DFT results

formula, case, functional, remark, result
reaction Al(CH3CH(CH2)CH3)2(Me-amd)* → Al(CH3CH(CH2)CH3)(Me-amd)* + CH3CH(CH2)CH3* on Al/Cu-terminated η2-CuAl(001) (axes b < c < a), "Me-amd: N,N'-dimethylacetamidinate", rev-vdW-DF2, this method missed its lab check, "energy barrier for the surface reaction from the adsorbed initial state 0.42 eV; Ea,app (from the gas-phase reactant) -1.60 eV"
dissociation of adsorbed (CH3)2NNH2 into adsorbed CH3N(CH2)NH2 and H on O-precovered Ru(0001) (9.8 O atoms per nm²), in-plane cell area 1.02 nm², rev-vdW-DF2, this method missed its lab check on clean surfaces' barriers, "energy barrier for the surface reaction from the adsorbed initial state 1.12 eV; coverage-induced shift of the transition-state energy from its clean-surface value, both relative to the gas phase 0.37 eV"
reaction Ni(CH2CHCH2)(Cp)* → Ni(CH2CHCH2)* + (Cp)* on Al/Ni-terminated NiAl(110) precovered with 12.8 Al per nm², in-plane cell area 0.94 nm², RPBE//rev-vdW-DF2, "the surface itself rearranges; the barrier may be far too high, as the path may not begin at the reactant's lowest pose; the saddle has no imaginary mode on a rigid slab; DFT didn't follow the whole path", energy barrier for the surface reaction from the adsorbed initial state 0.90 eV; reverse activation barrier from the separately adsorbed products 2.55 eV
surface step H2* → 2 H* over Al-terminated RuAl(100) carrying 5.6 I per nm², in-plane cell area 1.07 nm², rev-vdW-DF2, "this method missed its lab check on clean surfaces' barriers; a stray imaginary mode, so a lower structure may lie near", energy barrier for the surface reaction from the adsorbed initial state 0.92 eV